DFT results

cubic AlSc (Pm-3m), antisite mixing between the sublattices, long-range order parameter 0.00, where 1 is ordered and 0 random, begun with parallel moments | DFT-PBEsol (remark: the lattice partly rebuilt itself on relaxing; a cell changed shape, which a film might not allow; relaxed without spin) | typical spacing from one aluminum atom to the closest other aluminum atom 2.67 angstrom | typical shortest Al–Sc distance for each Al atom 2.84 angstrom | typical spacing from one scandium atom to the closest other scandium atom 3.03 angstrom